| compound | symmetry | system | functional | remark | result |
|---|---|---|---|---|---|
| δ-Sb2Te | - | +1.6% uniaxial strain along [1-100], other dimensions held | HISS | doubtful | calculated band gap 0.27 eV |
| tetragonal Au2Mn | I4/mmm | - | TPSS | doubtful: it includes the strain energy of another functional's geometry | ΔHf -0.13 eV atom⁻¹ |
| orthorhombic VW3C4 | Pmm2 | - | DFT-PBEsol | - | ΔHf -0.22 eV atom⁻¹ |
| tetragonal ordered Mg0.4Zn0.6O | I-4m2 | - | DFT-PBEsol | - | ΔHf -1.96 eV atom⁻¹ |